Formula; Space group; Theory; Result
Ba2TaMoN5; Cmc21, no. 36; r2SCAN meta-GGA; "elastic stiffness C44 44.1 GPa; elastic stiffness C55 35.8 GPa; elastic stiffness C66 48.5 GPa"
FeRuP2; Pmc21; r2SCAN meta-GGA; "elastic stiffness C11 257 GPa; elastic stiffness C12 154 GPa; elastic stiffness C13 88.7 GPa; elastic stiffness C22 387 GPa; elastic stiffness C23 121 GPa; elastic stiffness C33 408 GPa"
HfRu5Al4; P4/mmm, no. 123; r2SCAN meta-GGA; "elastic stiffness C11 352 GPa; elastic stiffness C12 144 GPa; elastic stiffness C13 146 GPa; elastic stiffness C33 371 GPa; elastic stiffness C44 104 GPa; elastic stiffness C66 114 GPa"
SrCa(CO3)2; C2/c, no. 15; r2SCAN meta-GGA; "elastic stiffness C44 24.2 GPa; elastic stiffness C55 34.7 GPa; elastic stiffness C66 43.3 GPa; elastic stiffness C15 7.5 GPa; elastic stiffness C25 -5.9 GPa; elastic stiffness C35 23.0 GPa"
La4GeSbTe2; P2/m, no. 10; r2SCAN+rVV10; "elastic stiffness C11 102 GPa; elastic stiffness C12 31.0 GPa; elastic stiffness C13 44.2 GPa; elastic stiffness C22 103 GPa; elastic stiffness C23 44.3 GPa; elastic stiffness C33 85.0 GPa"
5H-CaAlSi; -; r2SCAN meta-GGA; "elastic stiffness C11 150 GPa; elastic stiffness C12 58.0 GPa; elastic stiffness C13 24.7 GPa; elastic stiffness C33 69.0 GPa; elastic stiffness C44 42.4 GPa"
BaPdGa; P213, no. 198; r2SCAN meta-GGA; "elastic stiffness C11 60.6 GPa; elastic stiffness C12 43.4 GPa; elastic stiffness C44 10.2 GPa"
BaNiCuSi; P-6m2; r2SCAN meta-GGA; "elastic stiffness C11 160 GPa; elastic stiffness C12 58.2 GPa; elastic stiffness C13 28.1 GPa; elastic stiffness C33 119 GPa; elastic stiffness C44 12.1 GPa"
Ba6TeSe2S3; C2/m, no. 12; r2SCAN+rVV10; "elastic stiffness C44 39.4 GPa; elastic stiffness C55 19.9 GPa; elastic stiffness C66 17.7 GPa; elastic stiffness C15 10.0 GPa; elastic stiffness C25 -5.3 GPa; elastic stiffness C35 -4.7 GPa"
MgMnGa4Se8; P-4, no. 81; r2SCAN+rVV10; elastic stiffness C16 1.7 GPa
MgCu3Al2; P4/mmm; r2SCAN meta-GGA; "elastic stiffness C11 128 GPa; elastic stiffness C12 97.1 GPa; elastic stiffness C13 97.0 GPa; elastic stiffness C33 136 GPa; elastic stiffness C44 97.7 GPa; elastic stiffness C66 79.2 GPa"
La2NiAl; R3m; r2SCAN meta-GGA; "elastic stiffness C11 85.6 GPa; elastic stiffness C12 34.6 GPa; elastic stiffness C13 17.2 GPa; elastic stiffness C33 24.6 GPa; elastic stiffness C44 29.0 GPa; elastic stiffness C14 9.2 GPa"
FeCoAlGe; F-43m, no. 216; r2SCAN meta-GGA; "elastic stiffness C11 288 GPa; elastic stiffness C12 113 GPa; elastic stiffness C44 124 GPa"
rhodium pentafluoride (RhF5); C2/c, no. 15; r2SCAN+rVV10; elastic stiffness C46 0.2 GPa
Mn3O5; P-1; r2SCAN+U; "elastic stiffness C45 -2.5 GPa; elastic stiffness C46 7.1 GPa; elastic stiffness C56 12.7 GPa"
DyAgTe2; P-421m, no. 113; r2SCAN+rVV10; "elastic stiffness C11 71.0 GPa; elastic stiffness C12 34.4 GPa; elastic stiffness C13 39.4 GPa; elastic stiffness C33 65.8 GPa; elastic stiffness C44 28.1 GPa; elastic stiffness C66 39.7 GPa"
HfRhSn; P-62c, no. 190; r2SCAN meta-GGA; "elastic stiffness C11 264 GPa; elastic stiffness C12 129 GPa; elastic stiffness C13 119 GPa; elastic stiffness C33 206 GPa; elastic stiffness C44 88.2 GPa"
Pd2Te3; R-3c, no. 167; r2SCAN+rVV10; "elastic stiffness C11 128 GPa; elastic stiffness C12 74.8 GPa; elastic stiffness C13 78.9 GPa; elastic stiffness C33 78.5 GPa; elastic stiffness C44 19.4 GPa; elastic stiffness C14 1.2 GPa"
Ta2PtAl; Immm, no. 71; r2SCAN meta-GGA; "elastic stiffness C11 249 GPa; elastic stiffness C12 186 GPa; elastic stiffness C13 169 GPa; elastic stiffness C22 306 GPa; elastic stiffness C23 116 GPa; elastic stiffness C33 340 GPa"
Ti5Ta4Nb; C2/m, no. 12; r2SCAN meta-GGA; elastic stiffness C46 2.0 GPa
La4SiAsSe2; P2/m, no. 10; r2SCAN+rVV10; elastic stiffness C46 20.6 GPa
Mn2SiF8; C2/m; r2SCAN+U; elastic stiffness C46 7.9 GPa
LaRhAl6; P4/mmm, no. 123; r2SCAN meta-GGA; "elastic stiffness C11 174 GPa; elastic stiffness C12 45.3 GPa; elastic stiffness C13 60.2 GPa; elastic stiffness C33 165 GPa; elastic stiffness C44 58.1 GPa; elastic stiffness C66 52.5 GPa"
IrAl3; P63/mmc, no. 194; r2SCAN meta-GGA; "elastic stiffness C11 271 GPa; elastic stiffness C12 194 GPa; elastic stiffness C13 48.8 GPa; elastic stiffness C33 366 GPa; elastic stiffness C44 58.4 GPa"
Au2Ga2Se3S; C2, no. 5; r2SCAN meta-GGA; elastic stiffness C46 10.8 GPa
Zn2CoF6; C2/c, no. 15; r2SCAN+U; "elastic stiffness C11 101 GPa; elastic stiffness C12 66.8 GPa; elastic stiffness C13 42.4 GPa; elastic stiffness C22 124 GPa; elastic stiffness C23 72.7 GPa; elastic stiffness C33 86.0 GPa"
C14H8Cl2; P-1; r2SCAN+rVV10; "elastic stiffness C45 0.5 GPa; elastic stiffness C46 -1.2 GPa; elastic stiffness C56 0.7 GPa"
C6H8N10S2Zn; P-1, no. 2; r2SCAN+rVV10; "elastic stiffness C24 -2.5 GPa; elastic stiffness C25 0.7 GPa; elastic stiffness C26 -3.4 GPa; elastic stiffness C34 5.2 GPa; elastic stiffness C35 1.3 GPa; elastic stiffness C36 1.6 GPa"
LiGeF5; C2/c, no. 15; r2SCAN meta-GGA; elastic stiffness C46 5.7 GPa
CaLa2B10O19; C2; r2SCAN meta-GGA; "elastic stiffness C44 24.4 GPa; elastic stiffness C55 59.8 GPa; elastic stiffness C66 79.8 GPa; elastic stiffness C15 17.1 GPa; elastic stiffness C25 14.7 GPa; elastic stiffness C35 29.4 GPa"
V2AlB6; P6/mmm, no. 191; r2SCAN meta-GGA; "elastic stiffness C11 625 GPa; elastic stiffness C12 113 GPa; elastic stiffness C13 84.5 GPa; elastic stiffness C33 383 GPa; elastic stiffness C44 168 GPa"
Cs2V4O9; P42/m, no. 84; r2SCAN+U; "elastic stiffness C11 89.4 GPa; elastic stiffness C12 36.3 GPa; elastic stiffness C13 21.1 GPa; elastic stiffness C33 60.3 GPa; elastic stiffness C44 11.5 GPa; elastic stiffness C66 32.5 GPa"